First-principles data

lonsdaleite (carbon) (space group #194), (10-11) surface, 16.4-Å-thick slab passivated with hydrogen; PBE+D3; valence band maximum below the vacuum level: 3.0 eV
chalcopyrite silver selenogallate, (110) surface, t_film = 8.4 Å; DFT-PBEsol; valence band maximum below the vacuum level: 5.7 eV
PtAsBr (space group P3m1), sheet, 2 layers; PBE+D3(BJ) (remark: doubtful); valence band maximum below the vacuum level: 5.5 eV
silicon(IV) oxide (SiO2) (space group #82), (110) surface, t_film = 12.5 Å; DFT-PBE; valence band maximum below the vacuum level: 8.1 eV; vs expt.: SiO2 (amorphous): ionisation energy = 9.4 eV